Calculated properties

[PBE] TiMnGe in Ima2, No. 46: a-axis lattice constant = 7.275 Å, b-axis lattice constant = 11.05 Å, c = 6.405 Å